Si-terminated bare CoSi<sub>2</sub>(111) surface (outermost trilayer Si-Co-Si), surface Co atom (bonded to 6 Si, and to C of the adsorbate; 0.1 Å below the adsorbate-free surface's top heavy atom) beside intact adsorbed CoCp(CO)2, θ = 0.91 nm⁻²; r2SCAN on r2SCAN+rVV10 geometries (remark: partly dissociated, with a bond stretched by over 18%); Bader charge on Co in the ground state: -0.51 e; Bader charge on Co in the core-hole state, including the charge of the hole: -0.35 e
W (space group Pm-3n), interstitial Co atom (Co<sub>i</sub>); DFT (r2SCAN); net Bader charge of cobalt: -0.86 e; μ(Co): 0.73 μ_B; Ω<sub>rel</sub>: 14.8 Å^3; d<sub>min</sub>(Co-W): 2.20 Å
NbN (space group P-6m2), substitutional Co on the Nb site (CoNb); DFT (r2SCAN); net Bader charge of cobalt: 0.56 e; μ(Co): 1.58 μ_B; Ω<sub>rel</sub>: -3.1 Å^3; d<sub>min</sub>(Co-N): 2.20 Å; d<sub>min</sub>(Co-Nb): 2.74 Å
TiSi<sub>2</sub> (space group Fddd), substitutional Co on the Si site (CoSi); DFT (r2SCAN); net Bader charge of cobalt: -0.36 e; μ(Co): 1.70 μ_B; Ω<sub>rel</sub>: 1.1 Å^3; d<sub>min</sub>(Co-Si): 2.50 Å; d<sub>min</sub>(Co-Ti): 2.55 Å